hexagonal FeScO$_3$
functional: r2SCAN+U
net magnetic moment: 0.00 μB/atom

LiNi3H5 (space group Cmcm)
functional: r²SCAN
net magnetic moment: 0.00 μB/atom

GaSiBr3 (space group P21/m)
functional: r2SCAN+rVV10
net magnetic moment: 0.00 μB/atom

Co$_2$(PO$_4$)F (space group I4$_1$/amd)
functional: r2SCAN+U+rVV10
net magnetic moment: 0.00 μB/atom